Simulation summary

[r2SCAN meta-GGA] orthorhombic ordered WGe₀.₇₅Si₁.₂₅ (Amm2, #38): a-axis lattice constant = 3.253 angstrom, cell parameter along the b axis = 6.512 angstrom, unit cell dimension c = 15.89 angstrom